We ran r2SCAN+rVV10 on a single Mo adatom on 1 ML pseudomorphic Ag/Ru(0001) (remark: the added element's arrangement is assumed) and found that its minimum adatom–Ag distance at the TS of the lowest-barrier hop is 2.78 Å, its adatom height at the transition state of the easiest hop, relative to the clean surface's outermost atom is 2.32 Å, its q_Bader at the saddle point of the easiest hop is 0.40 e and its unsigned Hirshfeld spin moment of the adatom in the transition state for the easiest hop is 4.61 Bohr magnetons.
We ran transition-state theory on r2SCAN+rVV10 on the reaction O-H* + HfCl4 → O-HfCl3* + HCl at a full inhibitor layer of butylamine (bound by BuNH2 + OH* → C4H10N* + H2O; 4.2 per nm²) on amorphous HfO₂ with 6.7 OH/nm² (in-plane cell area 1.19 nm², pressure of the gas 10 Pa) (remark: not checked against measurements; from a constrained structure, not a true saddle; one patch of a glass that a learned potential made; the top may be a constrained point on the way into the layer; with estimated vibrations) and found that its log10 of the pre-exponential factor for the reaction from the adsorbed state in s⁻¹ at 250 °C is 13.5 and its log10 of the first-order rate constant for reaction of the adsorbed species, in s⁻¹, at 250 °C is 8.5.
We ran ωB97M(2)//PBE0-D3(BJ) on the gas-phase reaction Al(EtCp) → AlH + cyclo[C(CHCH3)CHCHCHCH] (remark: the same calculation in ωB97M-V missed its lab check on main-group barriers; the saddle lies below the separated products) and found that its single-step activation enthalpy at 298 K is 231.0 kJ mol⁻¹.
When an O atom (bonded to 1 In, 1 Ga and 1 Zn; to 1 In, 1 Ga and 2 Zn without the defect; 2.62 Å from the defect) at interstitial H (charge -1; as H on metal; nearest metals Zn at 1.6 Å, Zn at 1.7 Å, Ga at 2.7 Å, In at 2.9 Å and In at 3.3 Å) in amorphous InGaZnO4 (cooled at 3 K/ps) is calculated with HSE06 on r2SCAN geometries (remark: such values missed their lab check; a learned potential made the glass; usually not the lowest form at this charge), the C_Q(¹⁷O) is 5.54 MHz.
We ran PBEsol on r2SCAN+rVV10 geometries on an antipolar Pbca ZrO₂ (010) slab in vacuum (6 cation layers) (top and bottom surfaces each with 2 O swapped for as many NH per 51 Å², Miller indices of the 10.1 × 5.3 × 5.1 Å cell) (remark: not checked against measurements; sensitive to the arrangement of H) and found that its magnitude of the vacuum-level step across the film is 0.00 eV.
We ran scalar-relativistic r2SCAN on the Ge + Ta system (two neutral atoms in free space) (screened-to-unscreened ratio of the internuclear potential, for the lowest state found) (remark: not checked against measurements) and found that its φ(r = 0.8 Å) is 0.0110 and its φ(r = 0.9 Å) is 0.00754.
We ran RPBE on rescaled r2SCAN geometries on a free-standing 0.63 nm diameter [110] nanowire of Ir in Fm-3m (6 atoms per repeat) (remark: the relaxation wasn't fully converged; functionals differ widely on its moments) and found that its highest atom-resolved magnetic moment is 0.47 Bohr magnetons, its lowest site magnetic moment (largest moment taken as positive) is 0.17 Bohr magnetons and its Σμ_i over all atoms in the 6-atom cell is 1.92 Bohr magnetons.
When the reaction C5H13O2Si* + H2O → C5H14O3Si + H* at a full inhibitor layer of trimethoxy(propyl)silane (bound by Si(nPr)(OMe)3 + H* → SiC5H13O2* + CH4O; 2.0 per nm²) on amorphous TiO₂ with 4.1 OH/nm² (in-plane cell area 1.46 nm², pressure of the gas 10 Pa) is calculated with transition-state theory on HSE06-D3(BJ)//r2SCAN+rVV10 (remark: r2SCAN+rVV10 missed its lab check on layers' densities and losses; one patch of a glass that a learned potential made; the reference surface relaxed to a lower form), the log10 of the first-order rate constant for reaction of the adsorbed species, in s⁻¹, at 250 °C is -5.0.
We ran HSE06-D3//r2SCAN+rVV10 on HfCl₄ on unpassivated GaSb(110) (not dissociated, surface concentration 0.63E14 cm-2) (remark: the same calculation in r2SCAN+rVV10 missed its lab check) and found that its Ead (negative values indicate attraction to the surface) is -1.37 eV.
When the Hᵢ defect in beta-Si₃N₄ is calculated with DD-RSH-CAM (remark: a lower state may be missing; this method missed its lab check), the transition level (-1/+1) above Ev is 4.02 eV and the transition level (-1/+1) below Ec is 2.86 eV.
We ran optB88-vdW//r2SCAN+rVV10 on the reaction O-H* + MoOCl4 → O-MoOCl3* + HCl at a full inhibitor layer of ethanol (bound by EtOH + OH* → C2H5O* + H2O; 3.4 per nm²) on amorphous SiO2 with 4.1 OH per nm² (1.45 nm² cell) (remark: not checked against measurements; one patch of a glass that a learned potential made; the slab has a lower form) and found that its transition-state level, with the zero of energy at the separated reactants is 1.05 eV, its activation energy Ea referenced to the adsorbed state is 1.91 eV, its ΔETS = ETS(with inhibitor) − ETS(without inhibitor), best site on each surface is 1.47 eV, its reaction energy with the products still adsorbed, referenced to the separated reactants is 0.54 eV and its reaction energy from the separated reactants to the separated products is 0.20 eV.
We ran RPBE//rev-vdW-DF2 on Rh(CH₂CHCH₂)₃* + H* → Rh(CH₂CHCH₂)₂* + CH₃CHCH₂* on Rh(111) predosed to 5.1 H per nm² (A = 1.57 nm²) (remark: a lower path, on which other bonds change too, may exist; only an estimate, as no saddle converged; the clean surface's cell may differ in width; the clean surface's value is doubtful) and found that its ΔETS relative to the clean surface (gas-phase reference for both) is 0.09 eV.
We ran r2SCAN + Landauer transport on interstitial O at an asymmetric Σ33 GB in bcc Mo, 33.6° (2̄ 1̄3 5)/(3̄ 3̄ 2) (site no. 57 of 90 in order of increasing energy from a machine-learning potential, 0.72 solutes per nm²) (remark: this method missed its lab check on pure metals' clean boundaries) and found that its ΔRA relative to the clean boundary is 0.068 fΩ m², its area-specific resistance is 0.906 fΩ m², its 1 − T̄ for electrons incident from the (2̄ 1̄3 5) grain (T̄ = mean transmission probability) is 52.7 %, its 1 − T̄ for electrons incident from the (3̄ 3̄ 2) grain (T̄ = mean transmission probability) is 52.0 % and its specific Landauer conductance (per unit area) is 0.5782 ×10¹⁵ S/m².
When an O atom (bonded to 1 In, 1 Ga and 2 Zn; 3.57 Å from the defect) at an O vacancy (charge 0; the missing O was bonded to 2 In and 2 Zn; nearest metals Zn at 1.7 Å, In at 1.8 Å, In at 2.0 Å, Zn at 2.4 Å and Zn at 3.1 Å) in amorphous In-Ga-Zn oxide (In:Ga:Zn = 5:1:6) is calculated with r2SCAN meta-GGA (remark: such values missed their lab check; a learned potential made the glass), the C_Q(¹⁷O) is -2.19 MHz and the quadrupole asymmetry parameter η is 0.44.
We ran r2SCAN+rVV10 on SiMe4 adsorbed on a free monolayer of h-BN (coverage 0.74 per nm², intact) and found that its Bader charge on the adsorbate (net, positive for electron loss) is 0.00 e and its adsorbate-induced shift of the vacuum level is 0.01 eV.
We ran r2SCAN-D4//PBE0-D3(BJ) on the gas-phase reaction Se(NHtBu)2 → Se(NH2)(NHtBu) + Me2C=CH2 (remark: not checked against measurements) and found that its single-step enthalpy barrier at 298 K is 242.8 kJ mol⁻¹.
We ran r2SCAN+rVV10 on the reaction O-[C4H12NSi]* + WF6 → O-WF5* + [C4H12NSi]F at a full inhibitor layer of bis(dimethylamino)dimethylsilane (bound by SiMe2(NMe2)2 + H* → SiC4H12N* + C2H7N; 1.8 per nm²), less one molecule per cell, on amorphous Al2O3 with 7.2 OH per nm² (1.11 nm² cell) (remark: not checked against measurements; one patch of a glass that a learned potential made; other bonds change too; the slab has a lower form) and found that its reaction energy with the products still adsorbed, referenced to the separated reactants is -1.33 eV and its reaction energy from the separated reactants to the separated products is -0.58 eV.
When the gas-phase EI fragmentation pathway Sn(GeH₃)Cl₃ + e⁻ → Sn(GeH₃)Cl₂ + Cl⁺ + 2e⁻ is calculated with PBE0-D3(BJ)//ωB97X-D3(BJ) (remark: not checked against measurements), the thermochemical reaction threshold ΔE(0 K) is 16.59 eV.
We ran r2SCAN meta-GGA on Cl substituting for W at the coincidence interface of tetragonal WSi2(110) with Si-terminated 3C-SiC(111) (1 solute per 0.71 nm², 4:9 surface unit cell match, twist angle 0.2°, SiC strain -1.7% and -2.5%) (remark: this method missed its lab check; an idealized interface, with no sites tried inside the SiC) and found that its solute-induced change in the work of separation per solute atom in the Rice-Wang model, solute on the WSi₂ side after fracture (negative = embrittling) is -2.92 eV and its W_sep(segregated) − W_sep(clean) per unit area, solute on the WSi₂ fracture surface is -0.66 J/m².
We ran r2SCAN-D4//ωB97X-D3(BJ) on gaseous RuOBr2 (name: dibromooxoruthenium) (remark: a ground state's spin is unsure) and found that its electronic energy difference (triplet minus singlet) is -0.03 eV.
When CoH* -> Co* + H* on CoAl(110) terminated by both Al and Co is calculated with optB88-vdW//rev-vdW-DF2 (remark: this method puts whole depositions too far uphill; the program warned about an electronic state), the reaction energy E_rxn, non-interacting separate adsorbates is -0.38 eV.
We ran LAK on r2SCAN geometries on the 3C polytype of SiC (F-43m) in which phosphorus substitutes for 1.56% of the carbon atoms (7.6×10²⁰ dopants per cm³) (periodic neutral impurities, r2SCAN lattice of the undoped host, spin-orbit coupling neglected) (remark: the same calculation in HSE06 missed its lab check) and found that its calculated change in the gap between the host-like VBM and CBM on doping is -0.081 eV.
When wurtzite-type Al₀.₆₇Sc₀.₃₃N with lanthanum substituted on 16.7% of the cation sites ((0001) film, +1% biaxial strain, one Al₂₄Sc₁₆La₈N₄₈ SQS) is calculated with GGA-PBEsol (remark: the same calculation in r2SCAN+rVV10 missed its lab check), the electronic dielectric constant in the basal plane is 6.41 and the ion-clamped dielectric constant parallel to c is 6.61.
When the WSe₂ (bottom)/H-WSTe (top) bilayer with AbA CaC stacking and Te-W-S planes in ascending order (bottom-up stacking notation, uppercase anions, strained into a commensurate 1×1 cell) is calculated with HSE06 on r2SCAN+rVV10 geometries (remark: not checked against measurements), the valence band maximum at the Γ point with respect to the top-surface vacuum level is -6.161 eV, the fraction of the VBM probability density in layer 1 from the bottom is 3 %, the fraction of the VBM probability density in layer 2 from the bottom is 97 %, the E_CBM(K) − E_vac (top side) is -5.003 eV, the share of the CBM partial charge density in layer 1 from the bottom is 100 % and the share of the CBM partial charge density in layer 2 from the bottom is 0.00 %.
We ran DFT-LDA on t-ZrO₂:Dy (P42/nmc) with 6.25% Dy on the cation sublattice and 1.56% charge-compensating V_O on the O sublattice (zero stress, one Zr₃₀Dy₂O₆₃ special quasirandom structure (SQS)) (remark: the same calculation in r2SCAN+rVV10 missed its lab check) and found that its E − E_Pca2_1 is -22.9 meV per formula unit.
When a Ga atom (bonded to 4 O; 4.00 Å from the defect) at an O vacancy (charge 0; the missing O was bonded to 3 Ga; nearest metals Ga at 1.4 Å, Ga at 1.6 Å, Ga at 2.3 Å, Ga at 3.4 Å and Zn at 3.4 Å) in amorphous GaZnO_x (Ga/Zn = 2/1) is calculated with HSE06 on r2SCAN geometries (remark: such values missed their lab check; a learned potential made the glass), the ⁷¹Ga QCC (C_Q) is -9.7 MHz.
When Ru substituting for one Al atom at a depth of 5.8 Å in Al-terminated RuAl(100) is calculated with rev-vdW-DF2 (remark: magnetic, but relaxed without spin), the Ru z-coordinate relative to the top atoms of the clean slab (positive towards vacuum) is -5.79 Å, the off-site relaxation distance of ruthenium is 0.01 Å, the interatomic distance between Ru and the closest other Ru is 2.59 Å, the shortest Ru–Al distance is 2.98 Å, the net Bader charge of Ru is -0.04 e and the maximum host-atom displacement Δr_max is 0.05 Å.
We ran scalar-relativistic r2SCAN on an isolated pair of neutral In and W atoms (lowest electronic state found, spin-unrestricted) and found that its N↑ − N↓ at 1.8 Å separation is 3, its N↑ − N↓ at 2 Å separation is 5, its N↑ − N↓ at 2.4 Å separation is 5 and its N↑ − N↓ at 2.6 Å separation is 5.
When cation–anion co-doped tetragonal HfO₂ (P42/nmc) with Y on 3.12% of cation sites and F on 1.56% of anion sites (zero stress, one Hf₃₁YO₆₃F special quasirandom structure (SQS)) is calculated with DFT-LDA (remark: not checked against measurements), the shortest edge length of the pseudo-cubic unit cell is 5.014 Å, the intermediate pseudocubic lattice parameter is 5.014 Å and the longest pseudocubic lattice constant is 5.109 Å.
When the reaction MoH2Cp2* + H* → MoH2(Cp)* + CpH* on Si-terminated hexagonal MoSi2(10-11) is calculated with harmonic transition-state theory on rev-vdW-DF2 (remark: this method missed its lab check on barriers; DFT didn't follow the whole path), the 200 °C forward rate constant per site at unit coverages, log10(k/s⁻¹) is 0.0, the 300 °C forward rate constant per site at unit coverages, log10(k/s⁻¹) is 2.2, the 400 °C forward rate constant per site at unit coverages, log10(k/s⁻¹) is 3.8 and the log₁₀(k_−1/s⁻¹), reverse step, per site with θ = 1 for each reacting adsorbate, T = 300 °C is -12.8.
We ran r2SCAN meta-GGA on an O atom (neighbours Ga at 1.86 Å (which has 4 O), Ga at 1.86 Å (3 O), Ga at 1.90 Å (4 O); 3.14 Å from the defect) at an O vacancy holding one H (charge 0; as H on metal; the missing O was bonded to 3 Ga; nearest metals Ga at 1.6 Å, Ga at 1.8 Å, Ga at 2.0 Å, Ga at 3.2 Å and Ga at 3.4 Å) in amorphous Ga2O3 (remark: a learned potential made the glass; this form is never the stable one in HSE06) and found that its s-orbital spin population in the atom's PAW sphere is 0.007 electrons and its p contribution to the atom's net spin in its projector augmented-wave (PAW) sphere is 0.041 electrons.
We ran scalar-relativistic MP2 on the Na + Sn system (two neutral atoms in free space) (pair energy minus the sum of the isolated-atom energies, lowest state found) (remark: not checked against measurements; the basis may hold a barely bound electron too tightly) and found that its interatomic potential energy U(r) at r = 0.2 Å is 9932.6 eV.